Computed values

r2SCAN+D3(BJ) predicts that Sn2Pt2S7Se (Cm) has a distance from platinum to the closest atom in its first coordination shell of 2.386 Å and a longest center-to-vertex distance in the Pt coordination polyhedron of 2.495 Å.
PBEsol gives Pt3NiGe2Si2 (Pm) a distance from platinum to the closest atom in its first coordination shell of 2.421 Å and a longest center-to-vertex distance in the Pt coordination polyhedron of 3.023 Å.
PBE gives Sr2PtPd3As4 (Cm) a distance from platinum to the closest atom in its first coordination shell of 2.521 Å and a longest center-to-vertex distance in the Pt coordination polyhedron of 2.651 Å.
PBE gives Au₃PtZrLu (Cm) a distance from platinum to the closest atom in its first coordination shell of 2.787 Å and a longest center-to-vertex distance in the Pt coordination polyhedron of 3.067 Å.
rev-vdW-DF2 predicts that PtHfS₄ (P2/m) has a distance from platinum to the closest atom in its first coordination shell of 2.427 Å and a longest center-to-vertex distance in the Pt coordination polyhedron of 2.449 Å.
PBE predicts that Pt₂SnTiS₈ (C2/m) has a distance from platinum to the closest atom in its first coordination shell of 2.399 Å and a longest center-to-vertex distance in the Pt coordination polyhedron of 2.420 Å.
r2SCAN gives Pt5Se4 (P21/c) a distance from platinum to the closest atom in its first coordination shell of 2.447 Å and a longest center-to-vertex distance in the Pt coordination polyhedron of 2.733 Å.
PBE predicts that ordered PtGe₀.₂₅Si₀.₇₅ (Pm) has a distance from platinum to the closest atom in its first coordination shell of 2.419 Å and a longest center-to-vertex distance in the Pt coordination polyhedron of 3.034 Å.